| Formula | Symmetry | Case | Theory | Remark | Result |
|---|---|---|---|---|---|
| AlN | P6<sub>3</sub>mc | Na_Al at a c-type screw threading dislocation, b = [0001], line direction [0001], lowest-energy core found, one defect every 10.0 Å along the line | r²SCAN | this method missed its lab check in Si | defect–dislocation binding energy at E<sub>F</sub> = E<sub>V</sub> + 1.18 eV, positive for attraction 5.52 eV; defect–dislocation binding energy at E<sub>F</sub> = E<sub>V</sub> + 3.33 eV, positive for attraction 3.64 eV |
| α-Ga2O3 (R-3c) with Zr on 3.12% of the Ga sites (1.3×10²¹ cm⁻³) | - | periodic array of neutral dopants, at the undoped r2SCAN lattice, no spin-orbit coupling | LAK on r²SCAN geometries | not checked against measurements | host-core-aligned shift of the valence band maximum (VBM) with doping -0.064 eV; Bloch character retained by the valence band edge 96 %; atom-projected weight of Zr at the valence band edge E<sub>V</sub> 0.1 %; conduction-band shift ΔE<sub>c</sub> relative to the undoped crystal, aligned at the host cores 0.065 eV; remaining spectral weight at the bottom of the conduction band 96 %; Zr contribution to the conduction band minimum 0.4 % |